crystal; functional; remark; shortest adsorbate-to-substrate B–Ir bond distance [Å]; shortest adsorbate-to-substrate H–Ir bond distance [Å]; shortest adsorbate-to-substrate O–Ir bond distance [Å]; shortest adsorbate-to-substrate C–Ir bond distance [Å]; r_max(B–H), adsorbate-internal bonds [Å]; length of the B–O bond in the adsorbed state [Å]
BH2OC(CF3)(CHC(CF3)(O)) adsorbed on Ir(100); rev-vdW-DF2; "a lower, chelated state may have been missed; some starts fell apart, so it may be short-lived"; 2.18; 1.73; 2.18; 2.10; 1.45; 1.48